Computed values

formula  symmetry  case  functional  remark  result
MgNa2SnTe4  I-4  -  LDA  -  average volume per atom 34.1 Å^3/atom
RuCo5  Cmmm  -  HISS  doubtful: the cell isn't fully relaxed  average volume per atom 12.7 Å^3/atom
PdNiInBi  P4mm  -  LDA  -  D(E) averaged from about 0.2 eV below to about 0.2 eV above EF 0.446 states/eV per atom; avg. Fermi velocity vF 5.351 10⁵ m/s
Sn2Ge5Se7  R-3m  -  MACE-MPA-0 (machine-learned potential)  -  VRH shear modulus G 27.91 GPa; Young's modulus (Voigt–Reuss–Hill average) 72.11 GPa; second-order elastic constant C11 92.83 GPa; second-order elastic constant C12 31.11 GPa; second-order elastic constant C13 47.89 GPa; second-order elastic constant C33 80.61 GPa
TlAuCdS2  P2/c  on the lattice of TlAgCdS2  PBEsol  -  bulk modulus K 28 GPa
CrMn3Ni2  Amm2  at 8 GPa  MEAM (force field)  -  average volume per atom 11.4 Å^3/atom
CuGa2PS2  I-4m2  +4.5% uniaxial strain along [001]  revTPSS  -  average volume per atom 19.5 Å^3/atom
LaPd2Zn2  I4/mmm  -  PBEsol  -  D(E) averaged from about 0.2 eV below to about 0.2 eV above EF 0.466 states/eV per atom
In3Se  Imm2  -  PET-OMAD-S (machine-learned potential)  -  average volume per atom 25.9 Å^3/atom
Zr2Sn2S7Se  P3m1  -  rVV10  -  formation enthalpy -1.07 eV/atom
OsCl4  Cmmm  +2% biaxial strain in the (001) plane  BEEF-vdW  -  magnetic moment 0.00 μB/atom
ordered LiTaSe0.5Te1.5  P3m1  at 2 GPa  HSE06  -  average volume per atom 20.4 Å^3/atom